compound, symmetry, system, functional, remark, result
trigonal Ga₃Ge₂IrMg₃, "P31m, no. 157", "Al atom occupying a Ge lattice site (Al_Ge), 1 in 6", vdW-DF2, -, density of states within about 0.4 eV of the Fermi energy 0.328 states/eV per atom
tetragonal Ag₂LiNbSe₄, "P-42m, no. 111", "neutral Nb vacancy defect (v_Nb), 32-atom cell, from the pure elements", r²SCAN, -, E_f 5.79 eV
rhombohedral Ag₂Al₂Co(11-20) slab, "R3m, no. 160", 8.4 Å film, GGA-PBEsol, -, surface energy σ 1.21 J/m2
monoclinic Mo₃S₇SeTi, "Pm, no. 6", "neutral S antisite on the Mo site (S_Mo) (next to 5 S and 1 Se), 24-atom cell, from the pure elements", rVV10, -, E_f 5.12 eV
orthorhombic C₃GeSi₃Sn(010) slab, "Amm2, no. 38", 17.2 Å film, LDA, -, calculated band gap 0.00 eV
tetragonal AuNb₅Pd₄, "P4/mmm, no. 123", -, BEEF-vdW, -, density of states within about 0.2 eV of the Fermi energy 0.825 states/eV per atom
orthorhombic MgO₃V, "Cmcm, no. 63", "Sc atom occupying a vanadium lattice site (Sc_V), 1 in 8", r²SCAN, -, net spin magnetization integrated over the cell 6 Bohr magnetons; largest atomic spin magnetic moment 0.776 Bohr magnetons
monoclinic Ga₅Mg(110) slab, "C2/m, no. 12", 11.0 Å film, HSE, doubtful: it includes the strain energy of another functional's geometry, surface energy σ 0.56 J/m2
hexagonal In₂Mg₆Zn, "P-62m, no. 189", "neutral In vacancy defect (v_In), 27-atom cell", optB86b-vdW, -, density of states within about 0.4 eV of the Fermi energy 0.387 states/eV per atom
monoclinic BiMg₄Pd, "C2/c, no. 15", "neutral Bi vacancy defect (v_Bi), 24-atom cell", GGA-PBEsol, -, density of states within about 0.4 eV of the Fermi energy 0.376 states/eV per atom
CsRbPdH2, Cmcm, -, MACE-MPA-0 (machine-learned potential), -, volume per atom 25.9 Å³ per atom
cubic As₄CoIr₃Ti₄, "P-43m, no. 215", -, HSE, -, Hill shear modulus 81.71 GPa; aggregate Young's modulus Y (VRH) 214.7 GPa; alloy formation enthalpy from the F-43m parent compounds TiIrAs and TiCoAs 19.63 meV/atom; ν (Hill average) 0.314; polycrystalline longitudinal sound velocity 5.598 km s⁻¹; polycrystalline shear wave velocity 2.914 km s⁻¹
tetragonal MgSr₂Zn(110) slab, "P4/mmm, no. 123", 8.2 Å film, rev-vdW-DF2, doubtful, density of states within about 0.2 eV of the Fermi energy 0.991 states/eV per atom
orthorhombic O₈U₃, "Cmmm, no. 65", -, PBEsol+U, -, largest atomic spin magnetic moment 0.822 Bohr magnetons
trigonal Al₅N₆Sc, "P31m, no. 157", -, HLE16, -, hole effective mass (harmonic mean over directions) 1.908 m₀
Sc4ZrRu5, P4/mmm, "(110) surface, 4.5 Å film", v2-sregTM, -, work function Φ 3.98 eV